compound	space group	case	theory	remark	result
BaSnF4	P4/nmm	-	SCAN	-	me* 0.63 m_0
monoclinic Sn₃Ge₅S₃Se₅	Pm	2D slab, 1-layer slab	rev-vdW-DF2	-	harmonic mean of the directional hole effective masses 0.272 m_0
CuPt-ordered Ga2PAs	R3m	(11-20) surface, 11.8 Å film	DFT (PBE)	-	E_vac − E_CBM 4.0 eV
rhombohedral BiAlO3	R3c	neutral Al vacancy, 40-atom cell, from the pure elements	DFT (PBEsol)	doubtful	formation enthalpy 10.5 eV